First-principles data

Calculations on Li<sub>2</sub>TaNbO<sub>6</sub> (P4/mmm) with LDA (remark: doubtful) yield a hole conductivity effective mass (directional harmonic mean) of 1.542 m_0.